DFT (r2SCAN) predicts that N on O's site next to Si on Al's site in α-Al2O3 (R-3c) (in its lowest form at each charge) (remark: not checked against measurements) has a (0/+1) CTL above the VBM of 1.52 eV, a rate of change with pressure of ET − EV for the (+1/0) level of -4 meV/GPa and a pressure coefficient of EC − ε(+1/0) of 53 meV/GPa.
DD-r2SCAN predicts that Be substituting for Si neighboring Al substituting for Si in 4H-SiC (P6_3mc) (in its lowest form at each charge) (remark: the spin is unsure; its two charges lie on unlike sites or axes; not checked against measurements) has a (-1/0) CTL above the VBM of 0.42 eV, a rate of change with pressure of ET − EV for the (0/-1) level of 1 meV/GPa and a pressure coefficient of EC − ε(0/-1) of 2 meV/GPa.
DD-RSH-CAM predicts that Mo substituting for Zr in zircon-type ZrSiO4 (remark: less sure for a partly filled d or f shell) has a (+1/+2) CTL above the VBM of 2.11 eV, a (+1/+2) CTL below the CBM of 5.88 eV, a (0/+1) CTL above the VBM of 3.47 eV, a (0/+1) CTL below the CBM of 4.53 eV, a (-1/0) CTL above the VBM of 4.85 eV and a (-1/0) CTL below the CBM of 3.15 eV.
hybrid DFT (HSE06) predicts that Ca substituting for Ga neighboring Be substituting for Ga in GaN (net spin 1 μB at charge +1 and 0 μB at charge 0) has a (0/+1) CTL above the VBM of 0.44 eV and a (0/+1) CTL below the CBM of 2.77 eV.
dielectric-dependent range-separated hybrid r2SCAN predicts that calcium ad-atom on a single freestanding sheet of 2H-phase WS2 (remark: a shallow level, mostly set by the cell's size; depends on the cell's size; such values missed their lab check) has a (0/+1) CTL above the VBM of 2.10 eV, a (0/+1) CTL below the CBM of 0.83 eV and a defect level ε(+1/0) with respect to the vacuum level of -4.33 eV.
DD-r2SCAN gives a W interstitial in GaAs (net spin 1 μB at charge +1 and 0 μB at charge 0) a (0/+1) CTL above the VBM of 0.92 eV and a (0/+1) CTL below the CBM of 0.42 eV.
DD-RSH-CAM gives Ir on Be's site in wurtzite BeO (P63mc) (remark: spin-orbit coupling matters here, and is left out; less sure for a partly filled d or f shell; an unsure finite-size correction; the host's gap may be too wide) a (-5/-3) CTL above the VBM of 9.80 eV and a (-5/-3) CTL below the CBM of 1.86 eV.
hybrid DFT (HSE06) predicts that Bi on Se's site in α-GeSe (Pnma) (remark: may be too deep; spin-orbit coupling matters here, and is left out; a charge may not be stable; not checked against measurements) has a (0/+1) CTL above the VBM of 0.23 eV, a (0/+1) CTL below the CBM of 1.13 eV, a (-1/0) CTL above the VBM of 0.42 eV and a (-1/0) CTL below the CBM of 0.95 eV.
DFT (r2SCAN) predicts that Hg substituting for Mg in MgO (net spin 2 μB at charge +2 and 1 μB at charge +1) (remark: one charge would lose its carrier to a band; this method missed its lab check) has a (+1/+2) CTL above the VBM of -0.04 eV and a (+1/+2) CTL below the CBM of 5.74 eV.
HISS predicts that a Ti vacancy defect in anatase TiO2 (net spin 2 μB at charge 0 and 1 μB at charge -1, in a metastable form at charge 0) (remark: one charge is never the lowest (negative U); this method missed its lab check) has a (-1/0) CTL above the VBM of 1.69 eV and a (-1/0) CTL below the CBM of 2.77 eV.
DD-RSH-CAM gives Li substituting for Hf in HfO2 (Pca2_1) (remark: the carriers may be the host's own; a charge may not be stable) a (+1/+3) CTL above the VBM of 1.41 eV and a (+1/+3) CTL below the CBM of 5.71 eV.
DFT (r2SCAN) gives Ti substituting for Y in cubic Y2O3 (on the Y site with 6 O neighbours at a mean 2.28 Å, net spin 0 μB at charge +1 and 1 μB at charge 0) (remark: this method missed its lab check) a (0/+1) CTL above the VBM of 3.26 eV and a (0/+1) CTL below the CBM of 1.41 eV.